{"formula": "initially unpassivated copper (111) surface with sulfur adsorbed to an areal density of 1.5 atoms/nm²", "case": "reaction S(g) → S(surface), 0.66 nm² supercell", "xc": "r2SCAN+rVV10", "remark": "this method missed its lab check", "average reaction energy from zero to this coverage [eV]": -4.72}
{"formula": "rearranged form of bare monoclinic HfO2(001), after replacing 11.4 O per nm² by S", "case": "reaction O(surface) + H2S(g) → S(surface) + H2O(g), 1.05 nm² supercell", "xc": "HSE06//r2SCAN+rVV10", "remark": "not checked against measurements; a rebuilt layer, which a real surface needn't reach", "average reaction energy from zero to this coverage [eV]": 0.35, "coverage-averaged reaction energy, 8.5 nm⁻² → this coverage [eV]": 0.70}
{"formula": "monolayer H-terminated Si(111) (one H per top Si atom) after adsorbing 3.5 HCl molecules per nm²", "case": "reaction HCl(g) → HCl(surface, split or whole), 1.15 nm² supercell", "xc": "rev-vdW-DF2//r2SCAN+rVV10", "remark": "r2SCAN+rVV10 missed its lab check on metals; a rebuilt layer, which a real surface needn't reach", "average reaction energy from zero to this coverage [eV]": -0.65, "coverage-averaged reaction energy, 2.6 nm⁻² → this coverage [eV]": -0.95}
{"formula": "anatase TiO2(101) with 1.7 HCl per nm² adsorbed on the clean surface", "case": "reaction HCl(g) → HCl(surface, split or whole), 1.16 nm² supercell", "xc": "r2SCAN+rVV10", "remark": "not checked against measurements", "average reaction energy from zero to this coverage [eV]": -1.19, "coverage-averaged reaction energy, 0.9 nm⁻² → this coverage [eV]": -1.30}
{"formula": "rearranged form of bare β-Ga2O3(010), after replacing 0.7 O per nm² by S", "case": "reaction O(surface) + 1/2 S2(g) → S(surface) + 1/2 O2(g), 1.37 nm² supercell", "xc": "HSE06//r2SCAN+rVV10", "remark": "not checked against measurements", "average reaction energy from zero to this coverage [eV]": 0.30}
{"formula": "initially bare GaAs(110), after adsorbing 17.7 Cl per nm²", "case": "reaction HCl(g) → Cl(surface) + 1/2 H2(g), 1.35 nm² cell", "xc": "RPBE//r2SCAN+rVV10", "remark": "r2SCAN+rVV10 missed its lab check on metals; a rebuilt layer, which a real surface needn't reach", "average reaction energy from zero to this coverage [eV]": -0.19}
{"formula": "initially bare wurtzite ZnO(10-10), after replacing 8.9 O per nm² by S", "case": "reaction O(surface) + 1/2 S2(g) → S(surface) + 1/2 O2(g), 1.34 nm² cell", "xc": "rev-vdW-DF2//r2SCAN+rVV10", "remark": "not checked against measurements; a rebuilt layer, which a real surface needn't reach", "average reaction energy from zero to this coverage [eV]": 0.79}
{"formula": "fluorinated α-Al2O3(0001), with 15.3 bridging F per nm², after replacing 4.4 O per nm² by 2 F each", "case": "reaction O(surface) + F2(g) → 2 F(surface) + 1/2 O2(g), 1.37 nm² cell", "xc": "rev-vdW-DF2//r2SCAN+rVV10", "remark": "not checked against measurements; a rebuilt layer, which a real surface needn't reach", "average reaction energy from zero to this coverage [eV]": -3.65}
{"formula": "fluorinated (110) face of rutile-phase SnO2 carrying 4.7 terminal and 4.7 bridging fluorine atoms per square nanometer, after exchange of 2.3 oxygen atoms per square nanometer for 2 F apiece", "case": "reaction O(surface) + 2 HF(g) → 2 F(surface) + H2O(g), 1.29 nm² supercell", "xc": "HSE06//r2SCAN+rVV10", "remark": "not checked against measurements; a rebuilt layer, which a real surface needn't reach; sensitive to the slab's thickness", "average reaction energy from zero to this coverage [eV]": -0.15, "coverage-averaged reaction energy, 1.6 nm⁻² → this coverage [eV]": -0.75}
{"formula": "a-InGaZnO4 with surface OH (rearranged structure) after OH → F exchange at 0.9 sites/nm²", "case": "reaction OH(surface) + HF(g) → F(surface) + H2O(g), 1.16 nm² supercell", "xc": "rev-vdW-DF2//r2SCAN+rVV10", "remark": "not checked against measurements; one patch of a glass that a learned potential made", "average reaction energy from zero to this coverage [eV]": -0.35}
{"formula": "(-111) surface of monoclinic ZrO2, bare at first, then loaded with 0.8 HBr per nm²", "case": "reaction HBr(g) → HBr(surface, split or whole), 1.33 nm² supercell", "xc": "RPBE//r2SCAN+rVV10", "remark": "not checked against measurements", "average reaction energy from zero to this coverage [eV]": -1.23}
{"formula": "initially unpassivated iridium (111) surface with nitrogen adsorbed to an areal density of 11.8 atoms/nm²", "case": "reaction NH3(g) → N(surface) + 3/2 H2(g), 0.76 nm² supercell", "xc": "rev-vdW-DF2//r2SCAN+rVV10", "remark": "r2SCAN+rVV10 missed its lab check", "average reaction energy from zero to this coverage [eV]": 1.37}
{"formula": "rearranged form of amorphous SiO2 with free OH, after adsorbing 4.1 HF per nm²", "case": "reaction HF(g) → HF(surface, split or whole), 1.45 nm² cell", "xc": "HSE06//r2SCAN+rVV10", "remark": "not checked against measurements; a rebuilt layer, which a real surface needn't reach; its edge-sharing tetrahedra may be unusually reactive; one patch of a glass that a learned potential made", "average reaction energy from zero to this coverage [eV]": -1.29, "coverage-averaged reaction energy, 2.8 nm⁻² → this coverage [eV]": -0.72}
{"formula": "initially unpassivated aluminum (100) surface with hydrogen adsorbed to an areal density of 25.1 atoms/nm²", "case": "reaction 1/2 H2(g) → H(surface), 1.27 nm² supercell", "xc": "r2SCAN+rVV10", "remark": "this method missed its lab check; a rebuilt layer, which a real surface needn't reach", "average reaction energy from zero to this coverage [eV]": -0.02, "coverage-averaged reaction energy, 18.9 nm⁻² → this coverage [eV]": 0.05}
{"formula": "initially clean β-Si3N4(10-10) with 1.5 Cl/nm² adsorbed", "case": "reaction HCl(g) → Cl(surface) + 1/2 H2(g), 1.32 nm² supercell", "xc": "r2SCAN+rVV10", "remark": "not checked against measurements; a rebuilt layer, which a real surface needn't reach", "average reaction energy from zero to this coverage [eV]": -2.41}
{"formula": "initially unpassivated molybdenum (100) surface with fluorine adsorbed to an areal density of 2.5 atoms/nm²", "case": "reaction HF(g) → F(surface) + 1/2 H2(g), 0.79 nm² supercell", "xc": "r2SCAN+rVV10", "remark": "this method missed its lab check; a rebuilt layer, which a real surface needn't reach; r2SCAN+rVV10's magnetism here may be an artefact", "average reaction energy from zero to this coverage [eV]": -1.76}
{"formula": "AlN(10-10), with one OH on each top Al and one H on each top N, after replacing 1.1 OH per nm² by Cl", "case": "reaction OH(surface) + 1/2 Cl2(g) → Cl(surface) + 1/2 O2(g) + 1/2 H2(g), 0.93 nm² cell", "xc": "RPBE//r2SCAN+rVV10", "remark": "not checked against measurements; the starting surface has a lower form", "average reaction energy from zero to this coverage [eV]": 1.34}
{"formula": "Si0.5Ge0.5(100), with OH on each dimer's Si and H on its Ge, on alternate sides of the row, after replacing 1.6 OH per nm² by F", "case": "reaction OH(surface) + HF(g) → F(surface) + H2O(g), 1.23 nm² cell", "xc": "rev-vdW-DF2//r2SCAN+rVV10", "remark": "r2SCAN+rVV10 missed its lab check on metals; one random arrangement of the alloy", "average reaction energy from zero to this coverage [eV]": -0.39, "coverage-averaged reaction energy, 0.8 nm⁻² → this coverage [eV]": -0.39}
{"formula": "initially unpassivated, dimerized germanium (100) in the buckled p(2×2) structure, after adsorbing 1.6 chlorine atoms per nm²", "case": "reaction 1/2 Cl2(g) → Cl(surface), 1.28 nm² supercell", "xc": "RPBE//r2SCAN+rVV10", "remark": "r2SCAN+rVV10 missed its lab check on metals", "average reaction energy from zero to this coverage [eV]": -1.83}
{"formula": "initially unpassivated ruthenium (0001) surface with nitrogen adsorbed to an areal density of 15.9 atoms/nm²", "case": "reaction N(g) → N(surface), 0.76 nm² supercell", "xc": "r2SCAN+rVV10", "remark": "this method missed its lab check; a rebuilt layer, which a real surface needn't reach", "average reaction energy from zero to this coverage [eV]": -4.97}
{"formula": "InP (110) surface, bare before adsorption, with 5.4 × 10¹⁴ F atoms/cm² adsorbed", "case": "reaction F(g) → F(surface), 1.47 nm² supercell", "xc": "r2SCAN+rVV10", "remark": "this method missed its lab check on metals; a rebuilt layer, which a real surface needn't reach", "average reaction energy from zero to this coverage [eV]": -4.41}
{"formula": "RuAl (110) surface, bare before adsorption, with 12.0 × 10¹⁴ I atoms/cm² adsorbed", "case": "reaction 1/2 I2(g) → I(surface), 1.00 nm² supercell", "xc": "rev-vdW-DF2//r2SCAN+rVV10", "remark": "r2SCAN+rVV10 missed its lab check; a rebuilt layer, which a real surface needn't reach; r2SCAN+rVV10's magnetism here may be an artefact", "average reaction energy from zero to this coverage [eV]": -1.19, "coverage-averaged reaction energy, 8.0 nm⁻² → this coverage [eV]": -0.25}
{"formula": "initially bare Pt(110), after adsorbing 9.2 Cl per nm²", "case": "reaction Cl(g) → Cl(surface), 0.87 nm² cell", "xc": "RPBE//r2SCAN+rVV10", "remark": "r2SCAN+rVV10 missed its lab check; its electronic state is in doubt; r2SCAN+rVV10's magnetism here may be an artefact", "average reaction energy from zero to this coverage [eV]": -2.36}
{"formula": "initially bare C-type (bixbyite) In2O3(111) after HF adsorption to a surface coverage of 1.7 per square nanometer", "case": "reaction HF(g) → HF(surface, split or whole), 1.78 nm² supercell", "xc": "rev-vdW-DF2//r2SCAN+rVV10", "remark": "not checked against measurements", "average reaction energy from zero to this coverage [eV]": -1.75, "coverage-averaged reaction energy, 0.6 nm⁻² → this coverage [eV]": -1.70}